DFT-r2SCAN run on ZnAu₂Pd₃ (space group No. 65) finished: stiffness coefficient c44 = 86.4 GPa, stiffness coefficient c55 = 82.3 GPa, stiffness coefficient c66 = 11.2 GPa
r²SCAN + spin-orbit coupling run on C₁₄H₁₂BrClOS (space group No. 1) finished: valence-band spin splitting = 0.00 meV, spin splitting ΔCB = 0.00 meV